Calculations on neutral germanium on the silicon site (site 3 of 6) in Si8CGe7 [Cm, no. 8] (32-atom cell, chemical potentials of the pure elements) with hybrid DFT (HSE06) (remark: doubtful: it includes the strain energy of another functional's geometry) yield a ΔEf of 0.2 eV.
With PET-OMat-S (machine-learned potential), we obtain for a neutral As vacancy in B4P2AsSb [P-4m2] (32-atom cell, from the pure elements) a ΔEf of 5.3 eV.
With hybrid DFT (HSE06), we obtain for the neutral cadmium vacancy (site 1 of 2) in ordered Mg0.5Cd0.5S0.75Te0.25 [R3m, no. 160] (32-atom cell, chemical potentials of the pure elements) (remark: doubtful: it includes the strain energy of another functional's geometry) a ΔEf of 4.5 eV.
Calculations on the neutral iridium vacancy in IrCuIn4 [Fmmm, no. 69] (24-atom cell, chemical potentials of the pure elements) with hybrid DFT (HSE06) (remark: doubtful: it includes the strain energy of another functional's geometry) yield a ΔEf of 1.3 eV.
Calculations on a neutral interstitial oxygen atom in Ir4Rh [R-3m, no. 166] (35-atom supercell, Rh-rich conditions) with SevenNet-0 (machine-learned potential) yield a ΔEf of 2.1 eV.
With hybrid DFT (HSE06), we obtain for the neutral silicon vacancy (3-fold site) in Y2Au2Si3 [P21/m, no. 11] (28-atom cell, chemical potentials of the pure elements) (remark: doubtful: it includes the strain energy of another functional's geometry) a ΔEf of 1.3 eV.
With DFT-PBEsol, we obtain for a neutral Rh vacancy in BaRh2B2 [I4/mmm] (25-atom cell, from the pure elements) a ΔEf of 3.9 eV.
With DFT (r2SCAN), we obtain for the neutral aluminum vacancy (next to 9 Al and 2 Co) in FeCoAl12 [Amm2, no. 38] (28-atom cell, chemical potentials of the pure elements) a ΔEf of 0.7 eV.
Calculations on the neutral molybdenum vacancy (site 2 of 4) in Mo7Ag [C2/m, no. 12] (32-atom supercell, Ag-rich conditions) with WC (remark: doubtful: it includes the strain energy of another functional's geometry) yield a ΔEf of 2.6 eV.
With DFT (r2SCAN), we obtain for the neutral silicon vacancy in V2MoSi [Ama2, no. 40] (32-atom cell, chemical potentials of the pure elements) a ΔEf of 5.5 eV.
With SevenNet-l3i5 (machine-learned potential), we obtain for the neutral indium vacancy (site 4 of 4) in In4Ga3As6Sb [R3m, no. 160] (42-atom cell, chemical potentials of the pure elements) a ΔEf of 1.9 eV.
Calculations on a neutral manganese interstitial in SrMnTeO6 [P312, no. 149] (27-atom cell, chemical potentials of the pure elements) with DFT (LDA) (remark: doubtful: it includes the strain energy of another functional's geometry) yield a ΔEf of 2.0 eV.
Calculations on the neutral phosphorus vacancy (next to 1 P) in ordered In0.5Ga0.5P [R-3m, no. 166] (32-atom cell, chemical potentials of the pure elements) with PET-OMat-S (machine-learned potential) yield a ΔEf of 1.4 eV.
With hybrid DFT (HSE06), we obtain for neutral thallium on the iodine site in a sheet of AcTlI (24-atom cell, chemical potentials of the pure elements) a ΔEf of 4.0 eV.
Calculations on a neutral S vacancy (next to 3 Mo) in NbMo3S3Se5 [Cm] (24-atom cell, from the pure elements) with rVV10 yield a ΔEf of 3.3 eV.
With DFT-PBEsol, we obtain for the neutral zinc vacancy (3-fold site) in Sr3Pt4Zn4 [Immm, no. 71] (33-atom cell, chemical potentials of the pure elements) a ΔEf of 1.4 eV.